According to r2SCAN+rVV10, C18H28Br2O2 [P-1, #2] has a density of states effective mass for electrons of 8.4 m₀, a Nc at room temperature of 6.1e+20 cm^-3, a CB1–CB2 separation of 0.16 eV, an effective hole mass of 9.6 m₀, a valence band DOS mass of 8.9 m₀ and an effective density of states in the valence band at room temperature of 6.7e+20 cm^-3.
According to r2SCAN meta-GGA, LiTlSeO4 [P6_3, #173] has a density of states effective mass for electrons of 2.0 m₀, a Nc at room temperature of 7.1e+19 cm^-3, a CB1–CB2 separation of 0.75 eV, an effective hole mass of 4.7 m₀, a valence band DOS mass of 7.7 m₀ and an effective density of states in the valence band at room temperature of 5.4e+20 cm^-3.
According to r2SCAN meta-GGA, Rb2LiFeH6 [P-3m1, #164] has a density of states effective mass for electrons of 6.8 m₀, a Nc at room temperature of 4.5e+20 cm^-3, an energy offset of the next same-spin conduction band of 0.80 eV, a valence band DOS mass of 24 m₀, an effective density of states in the valence band at room temperature of 3e+21 cm^-3 and a VB1–VB2 splitting in the spin channel of the VBM of 0.15 eV.
At the r2SCAN+rVV10 level, SrLaSbTe [R3m, #160] shows a density of states effective mass for electrons of 0.90 m₀, a Nc at room temperature of 2.2e+19 cm^-3, a CB1–CB2 separation of 1.50 eV, an effective hole mass of 0.61 m₀, a valence band DOS mass of 0.92 m₀ and an effective density of states in the valence band at room temperature of 2.2e+19 cm^-3.
At the r2SCAN+U level, NiFeV4O12 [C2, #5] shows a density of states effective mass for electrons of 8.0 m₀, a Nc at room temperature of 5.6e+20 cm^-3, an energy offset of the next same-spin conduction band of 0.00 eV, a separation between the spin-up and spin-down conduction band minima of 0.03 eV, an effective hole mass of 18 m₀ and a valence band DOS mass of 8.8 m₀.
At the r2SCAN meta-GGA level, HgCd2NpO6 [R3, #146] shows a density of states effective mass for electrons of 2.0 m₀, a Nc at room temperature of 6.9e+19 cm^-3, an energy offset of the next same-spin conduction band of 0.20 eV, a valence band DOS mass of 30 m₀, an effective density of states in the valence band at room temperature of 4.1e+21 cm^-3 and a VB1–VB2 splitting in the spin channel of the VBM of 0.14 eV.
According to r2SCAN meta-GGA, RbSr2AtO6 [R-3] has a density of states effective mass for electrons of 0.78 m₀, a Nc at room temperature of 1.7e+19 cm^-3, a CB1–CB2 separation of 3.38 eV, an effective hole mass of 4.9 m₀, a valence band DOS mass of 9.1 m₀ and an effective density of states in the valence band at room temperature of 6.9e+20 cm^-3.
At the r2SCAN+U+rVV10 level, C4H14Br2N2NiO6 [P2_1/c, #14] shows a density of states effective mass for electrons of 15 m₀, a Nc at room temperature of 1.5e+21 cm^-3, an energy offset of the next same-spin conduction band of 0.00 eV, a separation between the spin-up and spin-down conduction band minima of 0.35 eV, an effective hole mass of 6.2 m₀ and an in-plane hole mass of 4.2 m₀.